First-principles data

[HISS] magnesium cadmium mercury selenide MgCd4Hg3Se8 (P3m1, trigonal), lattice fixed to that of MgCd4Hg3S8: calculated minimum direct band gap = 1.336 eV